Mn6CN2(11-20) slab in P-31m, 7.1 Å thick / HSE / net magnetic moment: 2.1 μB/atom
double perovskite Ba2YOsO6(110) slab, 11.8 Å thick / GGA-PBEsol (remark: not the ground state) / net magnetic moment: 0.2 μB/atom